formula  symmetry  theory  magnetic moment per atom [μB/atom]
orthorhombic AgNiSnS4  No. 74  DFT-r2SCAN  0.14